Q: What does r²SCAN+rVV10 with HSE06 band edges give for the point defect Ni_{Si} in SiSe2 (No. 122)?
A: The (+/0) donor level above the valence band is 0.28 eV, the (+/0) donor level below the conduction band is 3.00 eV, the (0/−) acceptor level above the valence band is 1.04 eV, the (0/−) acceptor level below the conduction band is 2.23 eV, the (−/2−) double acceptor level above the valence band is 1.95 eV and the (−/2−) double acceptor level below the conduction band is 1.32 eV.

Task: estimate the r²SCAN with HSE06 band edges result for the point defect Dy_{Cd} in Mg6CdZnO8 (No. 123) (remark: further charges may be stable; 4f levels left out).
Answer: (+/0) donor level above the valence band 2.94 eV and (+/0) donor level below the conduction band 0.02 eV